formula, theory, d_C–N of the adsorbed species [Å], d_N–Si of the adsorbed species [Å], largest Si-Cl bond length inside the adsorbate [Å]
adsorbed SiCl₃N(CH₃)₂ on Ni–Si-terminated NiSi(010) (lattice constants ordered b < a < c), rev-vdW-DF2, 1.47, 1.72, 2.06